Simulation summary

Mg3Cu2Tl (#123) by hybrid DFT (HSE06) (remark: without LO-TO splitting) → top zone-centre optical mode 258 cm⁻¹
ZrCo2P2 (#139) by MACE-MPA-0 (machine-learned potential) → volume 12.7 Å³/atom
Ni2Co3Pd (#187), ε_biax = -1% in the (11-20) plane by PET-OMat-S (machine-learned potential) → volume 11.6 Å³/atom
Pt2S2SeTe (#6), strained +1.5% in shear between [010] and [100] by rVV10 → density of electronic states g(E) within roughly 0.2 eV on either side of the Fermi level 0.243 states/eV per atom, energy relative to the unstrained structure 0.462 meV/atom, stress in shear 0.462 GPa
HfZrS4 (P2/m) by DFT (LDA) → volume 21.1 Å³/atom
Co2AlSi2 (#164), +3% biaxial (0001) strain at constant perpendicular cell length by hybrid DFT (HSE06) → calculated E_gap 0.00 eV
MgGeBi2 (#122) by hybrid DFT (HSE06) → heat of formation 0.04 eV/atom
Zn4SnSSe4 (#160) by DFT-PBEsol → volume 19.2 Å³/atom
ordered In0.5Ga0.5Se (#15) by DFT (r2SCAN) → heat of formation -0.60 eV/atom
MgFePt2 (#123), ε_biax = +1% in the (001) plane by hybrid DFT (HSE06) → total magnetic moment per atom 1.02 μB per atom
ZrTiCuIn (#99) by HSEsol → calculated E_gap 0.00 eV
In3Al2NAs4 (#160) by DFT (r2SCAN) → ρ 5.067 g/cm3, average distance from each atom to its closest neighbor 2.363 angstrom, lattice constant a 4.044 angstrom, unit-cell parameter c 49.42 angstrom, As-site bond length averaged over the 4 nearest neighbours 2.533 angstrom